Calculated properties

r2SCAN+rVV10 gives Th2PaAuAs2 (P-3m1) (no spin) a density of 10.96 g/cm³, a cohesive energy of 5.98 eV/atom and a states at Fermi level of 0.856 per eV per atom.
r2SCAN+rVV10 gives MgCr2ZrTe5 (C2/m) a density of 6.12 g/cm³, an energy above competing phases of 36 meV/atom, a cohesive energy of 3.81 eV/atom and a states at Fermi level of 0.31 per eV per atom.